Computed values

Compound  Symmetry  Method  E$_{form}$ [eV per atom]
Cl$_4$P  P2$_1$, no. 4  r2SCAN+D4  -0.8